* In2GaPSb2 (space group I-4m2): DFT (LDA) (remark: doubtful: it includes the strain energy of another functional's geometry) enthalpy of formation -0.1 eV atom⁻¹
* GaNi₃Zn₃ (space group R3̄m): BLYP (remark: doubtful: it includes the strain energy of another functional's geometry) enthalpy of formation -0.2 eV atom⁻¹
* CaPt₃Sc₂ (space group P4/mmm): rev-vdW-DF2 (remark: doubtful: it includes the strain energy of another functional's geometry) enthalpy of formation -1.2 eV atom⁻¹
* CsRbSe6 (space group P1): DFT (PBEsol) (remark: doubtful: it relaxed to a cell whose proportions differ from the given one's by over 8%) enthalpy of formation -0.5 eV atom⁻¹
* Ir₃V (space group P6₃/mmc): MACE-MPA-0 (machine-learned potential) enthalpy of formation -0.5 eV atom⁻¹
* MnIr3Al2 (space group P-3m1): SCAN+rVV10 (remark: doubtful: it includes the strain energy of another functional's geometry) enthalpy of formation -0.9 eV atom⁻¹
* CoNiPt₂Zr₄ (space group Pm): AM05 (remark: doubtful: it includes the strain energy of another functional's geometry) enthalpy of formation -0.7 eV atom⁻¹
* BaCoNiP₂ (space group I4̄m2): DFT (r2SCAN) enthalpy of formation -0.8 eV atom⁻¹
* AlGaRu (space group Fdd2): WC (remark: doubtful: it includes the strain energy of another functional's geometry) enthalpy of formation -0.6 eV atom⁻¹
* Ba₄Bi₇Sb (space group P2/m): MACE-MPA-0 (machine-learned potential) enthalpy of formation -0.6 eV atom⁻¹
* Ta7V6 (space group R-3m): DFT (PBEsol) enthalpy of formation 0.0 eV atom⁻¹
* GeO₈Pt₂Sn (space group Immm): BEEF-vdW enthalpy of formation -1.0 eV atom⁻¹